Computed values

1. oxygen interstitial close to the amorphous Al2O3/amorphous InGaZnO4 interface, 5.0 Å into the amorphous Al2O3 from interface 2, bonded to 2 Al + 1 O at charge 0, bonded to 3 Al at charge -2: HSE06 (remark: one site in one model; this method missed its lab check) 0/-2 CTL referenced to the VBM of amorphous InGaZnO4 2.13 eV, energy from the 0/-2 transition level up to the amorphous InGaZnO4 CBM 0.49 eV, 0/-2 CTL referenced to the VBM of amorphous Al2O3 1.83 eV, energy from the 0/-2 transition level up to the amorphous Al2O3 CBM 3.61 eV